Calculated properties

Compound & Space group & Case & Theory & Remark & Result \\
\hline
In$_2$GaAlTe$_4$ & C2 & (100) slab, 10.5 Å film & PBEsol & doubtful: the cells may differ in a second way, such as a distortion that only some of them made, so their differences needn't come from the stated change & γ$_{surf}$ 0.32 J/m^2 \\
RhCo$_8$ & I4/mmm & - & PBEsol & - & unit-cell parameter a 7.464 Å; lattice parameter c 3.507 Å \\
Pd8As2P & C2/m & - & r2SCAN & - & ΔE$_f$ -0.41 eV atom⁻¹ \\
Nb4VC2N3 & P3m1 & Co substituting for V, 1 in 4 & r2SCAN & - & substitution energy E$_{sub}$ 2.32 eV \\
Cu3P & P63cm & Sn substituting for P, 1 in 6 & MACE-MPA-0 (machine-learned potential) & - & substitution energy E$_{sub}$ 0.83 eV \\
ZrCuSi$_2$ & P4/nmm & (100) slab, 7.4 Å film & PET-OMAD-S (machine-learned potential) & - & γ$_{surf}$ 2.00 J/m^2 \\
Sr2HgAsSb & Cmc21 & (010) surface, 16.7 Å film & PBEsol & - & calculated band gap 0.28 eV \\
MnNiP & P4/nmm & - & r2SCAN & - & mean atomic volume 12.5 Å3/atom \\